{"formula": "PdAg3", "sg": "Pmm2", "xc": "DFT (r2SCAN)", "ΔHf [eV atom⁻¹]": -0.1}
{"formula": "Cs4AsF3", "sg": "Cmcm", "xc": "r2SCAN+rVV10", "magnetic moment per atom [μ_B/atom]": 0.0}